DFT results

formula & symmetry & theory & remark & result \\
\hline
Cs3 K1 O4 Sn1 & P2$_1$/c & DFT-r2SCAN & - & shear modulus 12 GPa; Young's modulus 32 GPa \\
La1 O9 Sr2 Ti3 & P$\bar{3}$c1 & DFT-r2SCAN & - & density 5.55 g/cm³; energy above competing phases -3 meV/atom; cohesive energy 6.65 eV/atom; states at Fermi level 0.26 per eV per atom \\
As1 Ga1 Li1 & P$\bar{3}$m1 & DFT-HSE06 & - & theoretical least direct gap 0.52 eV \\
Cu3Au3Ta2Se8 & C222 & DFT-HSE06 & - & volume 26.1 Å³/atom \\
Na$_2$Si$_2$O$_5$ (sodium disilicate) & P2$_1$/c & DFT-r2SCAN & without LO-TO splitting & highest zone-center phonon frequency 1143 cm-1 \\
Ba1 Rb2 Sn1 Te4 & P2$_1$2$_1$2$_1$ & r2SCAN+rVV10 & - & bulk modulus 18 GPa \\
LuSAG (Lu$_3$Sc$_2$Al$_3$O$_{12}$) & - & DFT-HSE06 & - & theoretical band gap 6.36 eV \\
Sc2RuAl & Fm-3m & DFT-r2SCAN & - & density 5.11 g/cm³; energy above competing phases 64 meV/atom; cohesive energy 5.04 eV/atom; states at Fermi level 0.54 per eV per atom \\